Simulation summary

- 4H-silicon carbide (P6_3mc), phosphorus at the silicon position paired with phosphorus at the carbon position, 4H polytype, charge +1, spin 1/2, on the hexagonal site of C and the quasi-cubic site of Si, about Cs symmetry, nucleus: Si with 4 C at 1.88 to 1.89 Å, 2.77 Å from the atom with the most spin, mean of 2 alike: r2SCAN on HSE06 geometries (remark: this charge is never the stable one; the isotropic part lacks core polarization) A_iso(²⁹Si) -16.6 MHz, b(²⁹Si) (A∥ = a + 2b) -0.99 MHz
- diamond cubic silicon (Fd-3m), selenium at a substitutional site paired with gold at a substitutional site, charge +2, spin 1/2, about Cs symmetry, nucleus: Si with 3 Si at 2.32 to 2.38 Å and 1 Au at 2.43 Å, 4.04 Å from the atom with the most spin, mean of 2 alike: PBEsol on HSE06 geometries (remark: the isotropic part lacks core polarization) A_iso(²⁹Si) -15.1 MHz, b(²⁹Si) (A∥ = a + 2b) -7.03 MHz
- beta-Si3N4 (P63/m), Hf on Si's site next to Hf on Si's site, charge -1, spin 1/2, about C1 symmetry, nucleus: Si with 4 N at 1.68 to 1.75 Å, 3.0 Å from the atom with the most spin: r2SCAN on HSE06 geometries (remark: the isotropic part lacks core polarization) A_iso(²⁹Si) -2.59 MHz, b(²⁹Si) (A∥ = a + 2b) -2.98 MHz
- HfSiO4 (I41/amd), N on O's site next to N on O's site, charge -1, spin 1/2, about C1 symmetry, nucleus: Si with 3 O at 1.62 to 1.63 Å and 1 N at 1.70 Å, 1.7 Å from the atom with the most spin: r2SCAN on HSE06 geometries (remark: this charge is never the stable one; the isotropic part lacks core polarization) A_iso(²⁹Si) 31.1 MHz, b(²⁹Si) (A∥ = a + 2b) 0.96 MHz